r2SCAN gives monoclinic intermetallic Co$_2$AgSn$_4$ (C2/m) a cell volume per atom of 19.6 Å³/atom.
r2SCAN+D3(BJ)-ATM gives a neutral Ge vacancy in monoclinic AgGeAsO$_5$ (C2/c) (vs. pure elements, 32 atoms/cell) (remark: doubtful: it includes the strain energy of another functional's geometry) a formation enthalpy of 8.15 eV.
r2SCAN gives orthorhombic intermetallic SrEu$_3$Mg$_4$Bi$_8$ (Amm2) a maximum site-projected spin moment of 6.940 μ_B and a mixing enthalpy with respect to I4/mmm EuMgBi$_2$ and I4/mmm SrMgBi$_2$ of 0.427 meV atom⁻¹.
r2SCAN gives rhombohedral Y$_8$SiAs$_4$S$_3$ (R-3m) a unit cell dimension a of 8.107 angstrom and a unit cell dimension c of 19.81 angstrom.
PBEsol gives Fe7Pt6 (R-3m) an aggregate shear-wave velocity V$_S$ of 2.147 km s⁻¹ and a Θ$_D$ (elastic) of 305.2 K.
r2SCAN-L predicts that orthorhombic barium copper gold phosphide BaCuAuP$_4$ (Fdd2) has a calculated band gap E$_g$ of 0.43 eV.
revTPSS gives tetragonal titanium platinum indium antimonide Ti$_2$Pt$_2$InSb (I-42d) (remark: doubtful: it includes the strain energy of another functional's geometry) a ΔE$_f$ of -0.71 eV atom⁻¹.
r2SCAN gives Cd on the Ga site (14-fold site) in tetragonal intermetallic YRh$_4$CuGa$_2$ (P4/mmm) (substituted fraction x = 1/8) a ΔE$_{sub}$ of 1.15 eV.
vdW-DF-C09 gives PtAu3 (Pmm2) a density of states within about 0.4 eV of the Fermi energy of 0.444 states/eV per atom.
PBEsol gives a neutral Cd vacancy in trigonal Zn$_5$CdSeTe$_5$ (P3m1) (vs. pure elements, 48 atoms/cell) a formation enthalpy of 2.55 eV.
PBEsol predicts that a neutral Sn vacancy in orthorhombic ordered Si$_{0.5}$Sn$_{0.5}$ (Fmmm) (Sn-rich case, periodic cell with 32 atoms) has a formation enthalpy of 1.37 eV.
mBEEF predicts that Cl on the Se site (site 4 of 4) in monoclinic hafnium zirconium tantalum selenide HfZr$_2$TaSe$_8$ (C2/m) (substituted fraction x = 1/16) has a density of states within about 0.4 eV of the Fermi energy of 0.379 states/eV per atom.
r2SCAN+SOC gives rhombohedral Hf$_8$C$_4$N (R-3m) (remark: doubtful: the average over energy may be far from the value at the Fermi level itself, and can even change the other way) a density of states within about 0.4 eV of the Fermi energy of 0.342 states/eV per atom.
PET-MAD-S 1.6 (machine-learned potential) gives V$_2$CSn MAX phase an elastic constant C$_{44}$ of 89.94 GPa, a ν$_{VRH}$ of 0.269, a longitudinal wave velocity of the polycrystalline aggregate of 5.974 km s⁻¹, an aggregate shear-wave velocity V$_S$ of 3.361 km s⁻¹ and a Θ$_D$ (elastic) of 468.4 K.
MACE-MPA-0 (machine-learned potential) gives a neutral Au vacancy in hexagonal intermetallic Au$_3$Ag (P6$_3$/mmc) (Ag-rich case, periodic cell with 24 atoms) a formation enthalpy of 0.57 eV.
r2SCAN+D3(BJ) gives a (010)-oriented Ca2RhGeSn surface (C2/m) (6.6 Å slab) (remark: doubtful: it includes the strain energy of another functional's geometry) a γ$_{surf}$ of 1.26 J/m^2.
r2SCAN gives neutral Xe at an interstitial site in cubic CsTe$_2$O$_6$ (Fd-3m) (36-atom simulation cell) a displacement d$_{max}$ of the most displaced host atom of 2.285 angstrom.
PBE0 predicts that neutral Cu at an interstitial site in monoclinic zirconium vanadium oxide ZrVO$_4$ (P2/c) (24-atom simulation cell) (remark: doubtful) has a calculated largest energy gap near the Fermi level of 2.275 eV.
HSE06 predicts that a neutral C vacancy (site 3 of 3) in Ta2W3C5 (Amm2) (30-atom cell, from the pure elements) (remark: doubtful: it includes the strain energy of another functional's geometry) has a formation enthalpy of 1.38 eV.
r2SCAN gives Pd substituting for Mg in Mg2VO4 (Fd-3m) (1 in 16) a spin polarization P close to the Fermi level of 99.87 %, a total spin moment m$_s$ of the cell of 6 μ_B and a maximum site-projected spin moment of 1.052 μ_B.
MVS gives a neutral Te vacancy (site 1 of 3) in trigonal W$_3$TaSe$_5$Te$_3$ (P3m1) (48-atom simulation cell) (remark: doubtful: the cells may differ in a second way, such as a distortion that only some of them made, so their differences needn't come from the stated change) a density of states within about 0.4 eV of the Fermi energy of 0.236 states/eV per atom.
PBEsol gives MnRuNiAl (F-43m) a min. optical phonon freq. at Γ (imag. as negative) of 207.4 cm^-1.
r2SCAN+rVV10 predicts that tetragonal intermetallic Fe$_4$Co$_3$Ni$_9$ (P-4m2) (remark: doubtful: it includes the strain energy of another functional's geometry) has a ΔE$_f$ of -0.11 eV atom⁻¹.
PBEsol+D3(BJ) gives In on the Sn site in monoclinic cesium strontium tin sulfide Cs$_2$SrSn$_2$S$_4$ (C2/m) (substituted fraction x = 1/6) (remark: doubtful: it includes the strain energy of another functional's geometry) a ΔE$_{sub}$ of 0.10 eV.